Simulation summary

formula & space group & case & experimental value & functional & remark & result \\
\hline
Sr$_{3}$SiO$_{5}$ & P$\bar{4}$3m, cubic & - & Sr3SiO5 (P4/ncc): refractive index 1.795 (at 589 nm, greatest principal value) & PBEsol & - & lowest optical phonon at the zone centre (negative if imaginary) 87.74 cm⁻¹; mean electronic relative permittivity 3.320; long-wavelength refractive index (mean over directions) 1.822; birefringence (extraordinary less ordinary index) 0.000 \\
Cu$_{3}$VSe$_{3}$Te & R3m, rhombohedral & - & - & PBEsol & - & lowest optical phonon at the zone centre (negative if imaginary) 69.36 cm⁻¹ \\
C2H3AuClN & P21/m & - & - & r²SCAN+D3(BJ) & - & lowest optical phonon at the zone centre (negative if imaginary) 25.42 cm⁻¹ \\
MnFe$_{2}$ZnN & P4/mmm, tetragonal & - & - & N12 & - & lowest optical phonon at the zone centre (negative if imaginary) 106.5 cm⁻¹ \\
Ag$_{4}$In & C2/m, monoclinic & - & - & PET-MAD-S 1.6 (machine-learned potential) & doubtful & lowest optical phonon at the zone centre (negative if imaginary) 83.64 cm⁻¹ \\
NbVW$_{2}$ & Fm$\bar{3}$m, cubic & - & - & HSE06 & - & lowest optical phonon at the zone centre (negative if imaginary) 156.7 cm⁻¹ \\
Zr2AuZn & Pmm2 & - & - & PBEsol & - & lowest optical phonon at the zone centre (negative if imaginary) 61.89 cm⁻¹; electron-phonon coupling constant λ 0.570; electrons' mean free path at 300 K 2.927 nm \\
RaS2 & C2/c & - & - & HSE06 & - & lowest optical phonon at the zone centre (negative if imaginary) 50.32 cm⁻¹ \\
Mg$_{8}$Cu$_{2}$AlZn & P422, tetragonal & uniaxially strained by -1% along [001] & - & r2SCAN & - & lowest optical phonon at the zone centre (negative if imaginary) 101.7 cm⁻¹ \\
Cs2MoF5 & P4/mmm & -0.75% biaxial strain in the (001) plane & - & r2SCAN & not the ground state & lowest optical phonon at the zone centre (negative if imaginary) 48.65 cm⁻¹ \\
ScZnIn$_{2}$ & P4/mmm, tetragonal & - & - & HSE06 & - & lowest optical phonon at the zone centre (negative if imaginary) 87.19 cm⁻¹ \\
BaInGa$_{3}$ & I$\bar{4}$m2, tetragonal & (001) in-plane biaxial strain of +3% & - & PET-MAD-S 1.6 (machine-learned potential) & - & lowest optical phonon at the zone centre (negative if imaginary) 61.40 cm⁻¹ \\
CsSiS$_{3}$ & P$\bar{1}$, triclinic & uniaxially strained by -1.5% along [100] & - & PBEsol & - & lowest optical phonon at the zone centre (negative if imaginary) 51.60 cm⁻¹; mean electronic relative permittivity 4.779; long-wavelength refractive index (mean over directions) 2.186 \\
ZnN2F2 & C2/m & at 0.5 GPa & - & HSE06+D3(BJ) & - & lowest optical phonon at the zone centre (negative if imaginary) 54.92 cm⁻¹ \\
Cd2PCl2 & C2/m & - & - & PBEsol & - & lowest optical phonon at the zone centre (negative if imaginary) -42.65 cm⁻¹; mean electronic relative permittivity 5.692; long-wavelength refractive index (mean over directions) 2.386 \\
V3RuN & Pm-3m & - & - & HSE12s & - & lowest optical phonon at the zone centre (negative if imaginary) 82.85 cm⁻¹ \\